AlGaYN$_3$ in No. 9 was studied in PW91 (remark: doubtful: it includes the strain energy of another functional's geometry), where its relative energy vs. the Cm ordering with 57% heteroatomic pairs equals -2.683 meV atom⁻¹.